Calculations on the recoil ejection of HfF from the surface of (-111) surface of monoclinic HfO2, originally clean, then F-substituted (O replaced by 2 F, 1.5 per nm²) (single trajectory, E_recoil = 25.41 eV, HfF with its bridging ligands kicked collectively along the outward normal, 6 Hf–O + 1 F–Hf bonds to the surface, Hf depth 1.93 Å below the top atom, cell area 1.31 nm², 0 K, leaving fragment = kicked atoms + ligands still attached − any lost) with r2SCAN molecular dynamics yield a vertical rise of the escaping fragment at 10.3 fs of 0.51 angstrom, a vertical rise of the escaping fragment at 21.68 fs of 1.03 angstrom, a vertical rise of the escaping fragment at 33.74 fs of 1.56 angstrom, a vertical rise of the escaping fragment at 46.84 fs of 2.08 angstrom, a vertical rise of the escaping fragment at 59.18 fs of 2.53 angstrom and a vertical rise of the escaping fragment at 73.9 fs of 3.02 angstrom.